DFT results

Ga6NP2As3 (space group Cm, monoclinic), neutral phosphorus-on-arsenic antisite (P_As) (site 1 of 3), 36-atom cell, chemical potentials of the pure elements by r2SCAN -> formation energy -0.23 eV
TaC (space group P3m1), neutral Ta vacancy (site 1 of 5), 30-atom cell, C-rich by PET-MAD-S 1.6 (machine-learned potential) -> formation energy 3.60 eV
BiSb3Se3Te3 (space group P1, triclinic), neutral tellurium vacancy (V_Te) (next to 1 Bi and 2 Sb), 30-atom cell, chemical potentials of the pure elements by PBE -> formation energy 1.18 eV
Al3PAs2 (space group Imm2, orthorhombic), neutral aluminum vacancy (V_Al) (next to 3 As and 1 P), 30-atom cell, chemical potentials of the pure elements by PBE -> formation energy 4.19 eV
C15 cerium dialuminide, neutral cerium-on-aluminum antisite (Ce_Al), cerium-rich, 24 atoms/cell by MACE-MPA-0 (machine-learned potential) -> formation energy 0.93 eV
Sc3Zn2InO8 (space group Cm, monoclinic), neutral oxygen vacancy (V_O) (site 5 of 8), 28-atom cell, chemical potentials of the pure elements by r2SCAN (remark: doubtful: it includes the strain energy of another functional's geometry) -> formation energy 4.63 eV
YScInN3 (space group P3m1, trigonal), neutral yttrium vacancy (V_Y), 24-atom cell, chemical potentials of the pure elements by PBEsol -> formation energy 8.64 eV
rock-salt lead selenide (space group Fm-3m, cubic), neutral lithium interstitial (Li_i), 32-atom cell, chemical potentials of the pure elements by PBEsol (remark: doubtful) -> formation energy -0.51 eV
Ge2SiC (space group P-4m2, tetragonal), neutral germanium-on-silicon antisite (Ge_Si), 32-atom cell, chemical potentials of the pure elements by PET-MAD-S 1.6 (machine-learned potential) -> formation energy 0.10 eV
tetragonal tungsten disilicide, neutral silicon-on-tungsten antisite (Si_W), silicon-rich, 27 atoms/cell by PBEsol -> formation energy 3.19 eV
ordered Cd0.5Zn0.5O (space group Pmm2, orthorhombic), neutral zinc vacancy (V_Zn), (100) biaxial strain ε = +1% (indexed on the ordered crystal's axes), 32 atoms per cell, elemental reference states by LDA (remark: doubtful: it includes the strain energy of another functional's geometry) -> formation energy 5.90 eV
ordered Ga0.6Al0.4Sb (space group Cm, monoclinic), neutral antimony vacancy (V_Sb) (site 4 of 5), 30-atom cell, chemical potentials of the pure elements by PBE -> formation energy 2.99 eV
K4PtNiH4 (space group P4/mmm, tetragonal), neutral interstitial potassium (K_i), 30-atom cell, chemical potentials of the pure elements by PBE (remark: doubtful: it includes the strain energy of another functional's geometry) -> formation energy 2.18 eV
Zn2SSe (space group P3m1), neutral Zn vacancy (next to 1 S and 3 Se), 36-atom cell, from the pure elements by MACE-MPA-0 (machine-learned potential) -> formation energy 2.73 eV
ordered Ga0.2Al0.8As0.8Sb0.2 (space group R3m, rhombohedral), neutral interstitial gallium (Ga_i), 40-atom cell, chemical potentials of the pure elements by PBEsol -> formation energy 1.90 eV
PtCo2Si6 (space group Immm), neutral Pt interstitial, 36-atom cell, from the pure elements by r2SCAN (remark: doubtful: it includes the strain energy of another functional's geometry) -> formation energy 0.28 eV
PdPtSbBi (space group P3m1, trigonal), neutral antimony vacancy (V_Sb), 36-atom cell, chemical potentials of the pure elements by PBE -> formation energy 1.49 eV
Sn2GeSi5 (space group Cm), neutral Sn vacancy (site 3 of 4), 48-atom cell, from the pure elements by PBE (remark: doubtful: it includes the strain energy of another functional's geometry) -> formation energy 1.84 eV
rock-salt scandium nitride (space group Fm-3m, cubic), neutral carbon interstitial (C_i), scandium-rich, 54 atoms/cell by PBEsol (remark: doubtful: it includes the strain energy of another functional's geometry) -> formation energy 4.33 eV
ordered Si0.375Ge0.625 (space group Pmm2, orthorhombic), neutral silicon vacancy (V_Si) (next to 3 Ge and 1 Si), Ge-rich limit, 32-atom supercell under +0.75% (100) biaxial strain ({110} of the parent cubic lattice) by LDA (remark: doubtful) -> formation energy 3.27 eV
Sc2InN3 (space group P-3m1, trigonal), neutral fluorine interstitial (F_i), 24-atom cell, chemical potentials of the pure elements by PBEsol -> formation energy 1.13 eV
TaSnSe4 (space group P-3m1, trigonal), neutral tin-on-selenium antisite (Sn_Se) (next to 3 Ta), 24-atom cell, chemical potentials of the pure elements by PET-OMAD-S (machine-learned potential) (remark: doubtful: it includes the strain energy of another functional's geometry) -> formation energy 2.02 eV
In2GaP3 (space group P3m1), neutral Ga vacancy, 24-atom cell, from the pure elements by PBEsol+D3(BJ) (remark: doubtful: it includes the strain energy of another functional's geometry) -> formation energy 4.32 eV
C (space group C2/m), neutral C vacancy (site 1 of 2), 36-atom cell, from the pure elements by PET-OMat-S (machine-learned potential) (remark: doubtful: it includes the strain energy of another functional's geometry) -> formation energy 7.40 eV
TiMoS2Se2 (space group P-6m2, hexagonal), neutral molybdenum-on-titanium antisite (Mo_Ti), 24-atom cell, chemical potentials of the pure elements by r2SCAN+D3(BJ) -> formation energy 1.95 eV
L10 NiFe (space group P4/mmm, tetragonal), neutral carbon interstitial (C_i), -4.5% biaxial (001) strain, 32-atom supercell, Fe-rich conditions by SevenNet-l3i5 (machine-learned potential) -> formation energy 1.01 eV
MgSi2 (space group R-3m), neutral O interstitial, 48-atom cell, Mg-rich by revPBE+D3(BJ) (remark: doubtful: it includes the strain energy of another functional's geometry) -> formation energy -4.00 eV
Hf3ZrTi2N6 (space group P-1, triclinic), neutral titanium-on-hafnium antisite (Ti_Hf) (site 1 of 2), 24-atom cell, chemical potentials of the pure elements by BLYP (remark: doubtful: it includes the strain energy of another functional's geometry) -> formation energy -0.30 eV
hcp Cu (space group P63/mmc), neutral N interstitial, under +2% of biaxial strain in the (0001) plane, 36-atom cell, from the pure elements by PET-MAD-S 1.6 (machine-learned potential) -> formation energy 1.63 eV
ordered Ge0.1Si0.9 (space group Cm, monoclinic), neutral silicon vacancy (V_Si) (site 7 of 9), silicon-rich, 30 atoms/cell by SevenNet-l3i5 (machine-learned potential) -> formation energy 2.16 eV
SnPbSi4Ge6 (space group Pm), neutral Pb interstitial, 24-atom cell, from the pure elements by r2SCAN (remark: doubtful: it includes the strain energy of another functional's geometry) -> formation energy 3.69 eV
BaTiTe2H2 (space group Pmm2, orthorhombic), neutral hydrogen vacancy (V_H) (1-fold site), (100) biaxial strain ε = +0.75% (indexed on the ordered crystal's axes), 24 atoms per cell, elemental reference states by LDA (remark: doubtful: it includes the strain energy of another functional's geometry) -> formation energy 0.56 eV